Computed values

Within r²SCAN, a neutral gallium-on-phosphorus antisite defect (site 2 of 4) in Ga3AlN2P2 (P1) (periodic cell with 32 atoms) is found to have a mean outward NN displacement Δr around the defect of 0.053 angstrom and a maximum host-atom displacement of 0.164 angstrom.
Ca2FeO3Br (P4/nmm) was studied in DFT-LDA (remark: not the ground state; doubtful: differences from other cells or methods may come from unequal k-meshes, smearings or other settings), where its spin polarization around the Fermi energy equals -72.68 %.
The (010) surface of CdZn4Se3Te2 (Imm2) (8.4 Å film) was studied in N12-SX, where its calculated smallest valence-to-conduction band gap at the same k-point equals 2.170 eV.
The (110) surface of Fe5Pt2Pd2Ni (P4mm) (3.7 Å film) was studied in GGA-PBEsol, where its average distance from each atom to its closest neighbor equals 2.472 angstrom, its film thickness t from the outermost nuclear positions equals 1.901 angstrom and its minimum interatomic distance equals 2.318 angstrom.
Within r²SCAN, a neutral Al-on-Sb antisite (site 2 of 3) in Ga6AlAsSb6 (Imm2) (28-atom cell) is found to have a mean outward NN displacement Δr around the defect of -0.112 angstrom and a maximum host-atom displacement of 0.161 angstrom.
Within HSE, Zr5S8 (R-3m) is found to have an average DOS within approximately ±0.4 eV of the Fermi level of 0.274 states/eV per atom.
Within r²SCAN, a neutral Zn vacancy (site 1 of 4) in Zn4S3Te (R3m) (32-atom cell) is found to have a mean outward NN displacement Δr around the defect of -0.087 angstrom and a maximum host-atom displacement of 0.254 angstrom.
Within r²SCAN, In2Se(001) surface (Cmcm) (6.0 Å thick film) is found to have a WF of 3.34 eV.
Ba5Bi2O2 (C2/m) was studied in r²SCAN, where its average electron effective mass equals 0.74 m_0.
Nb substituting for Cu in theta-Al2Cu (I4/mcm) (6.25% Nb) was studied in vdW-DF2, where its average DOS within approximately ±0.4 eV of the Fermi level equals 0.368 states/eV per atom.
MgZnO2 (Pmc21) was studied in PET-OMat-S+D3(BJ) (machine-learned potential), where its V/N equals 12.0 A^3/atom.
Sc3Cu(010) surface (Immm) (9.5 Å thick film) was studied in vdW-DF2, where its average DOS within approximately ±0.2 eV of the Fermi level equals 1.940 states/eV per atom.
A tantalum atom occupying an yttrium lattice site (20-fold site) in YCuAl2 (C2/m) (substituted fraction x = 1/9) was studied in AM05, where its average DOS within approximately ±0.4 eV of the Fermi level equals 0.518 states/eV per atom.
Within HSE, GaAl5(11-20) surface (P-6m2) (4.3 Å thick film) (remark: doubtful: it includes the strain energy of another functional's geometry) is found to have a γ_surf of 0.92 J/m2.
A bismuth atom occupying a selenium lattice site in CoSe (R3m) (substituted fraction x = 1/15) was studied in r2SCAN+SOC, where its average DOS within approximately ±0.4 eV of the Fermi level equals 0.678 states/eV per atom.
Within r²SCAN, a neutral aluminum vacancy (site 2 of 6) in Ti4NiAgAl6 (Imm2) (24-atom simulation cell, with respect to the elemental phases) is found to have an E_form of 1.98 eV.
In2Al(010) surface (Fddd) (9.7 Å thick film) was studied in HSE, where its calculated band gap Eg equals 0.00 eV.
Within GGA-PBEsol, Br substituting for I in a sheet of AcFI2 (1 in 18) is found to have a CBM depth below vacuum of 3.29 eV.
Within r²SCAN, Mn2FeAl3 (P4/mmm) is found to have an average DOS within approximately ±0.2 eV of the Fermi level of 0.605 states/eV per atom, a spin polarization around the Fermi energy of -16.38 % and a maximum atom-resolved spin moment of 2.519 Bohr magnetons.
A lanthanum atom occupying a niobium lattice site (next to 5 Au and 9 Nb) in Nb3Au2 (I4/mmm) (substituted fraction x = 1/15) was studied in vdW-DF3-opt1 (remark: doubtful: it includes the strain energy of another functional's geometry), where its substitutional energy equals 1.10 eV.
The neutral carbon self-interstitial in AcCN2F (P21/m) (40-atom simulation cell, with respect to the elemental phases) was studied in r²SCAN, where its E_form equals 4.14 eV.
Sc3ZnN (Imma) was studied in GGA-PBEsol, where its calculated electronic gap between occupied and empty levels equals 0.000 eV.
A neutral calcium vacancy in NaCaCoH6 (F-43m) (periodic cell with 36 atoms) was studied in N12, where its net μ_spin per cell equals 2 Bohr magnetons and its maximum atom-resolved spin moment equals 0.467 Bohr magnetons.
InNO2 (P3121) was studied in r²SCAN, where its elastic tensor component C33 equals 38.66 GPa, its elastic tensor component C44 equals 7.54 GPa, its Hill-averaged Poisson ratio equals 0.341, its aggregate compressional wave velocity VP equals 2.729 km s⁻¹, its speed of sound (shear waves, polycrystal) equals 1.341 km s⁻¹ and its Debye characteristic temperature from elastic data equals 180.1 K.
Within HSE, CaNiGa4(001) surface (Pmma) (13.6 Å thick film) is found to have an average DOS within approximately ±0.2 eV of the Fermi level of 0.238 states/eV per atom.
Ba3In2P4 (C2/c) was studied in HISS+SOC, where its calculated largest spacing between adjacent energy levels near the Fermi level equals 2.067 eV and its calculated electronic gap between occupied and empty levels equals 2.067 eV.
TaW3S7Te (P3m1) was studied in MS0, where its average DOS within approximately ±0.4 eV of the Fermi level equals 0.226 states/eV per atom.
RhTeBr (C2/m) was studied in r2SCAN+D3(BJ), where its ΔHf equals -0.63 eV atom⁻¹.
Within r²SCAN, a niobium atom occupying an aluminum lattice site in Pt3Al (I4/mcm) (12.5% Nb-doped) is found to have an a of 5.509 angstrom, a length of lattice vector c of 7.830 angstrom, an average of the 12 shortest interatomic distances from the doping site of 2.764 angstrom and a volumetric strain based on volume per atom of 0.694 %.
Within OFR2, SnPt3SSe7 (P3m1) is found to have an average DOS within approximately ±0.4 eV of the Fermi level of 0.148 states/eV per atom.
Cu2ZnCl4(101) surface (I-42m) (4.7 Å thick film) was studied in GGA-PBEsol, where its ionisation energy equals 5.66 eV.
Within PBEsol+SOC, Cs2RhF4Cl2(100) surface (I4/mmm) (3.5 Å thick film) is found to have a maximum atom-resolved spin moment of 0.572 Bohr magnetons and a largest single-atom μ_orb (magnitude) of 0.299 Bohr magnetons.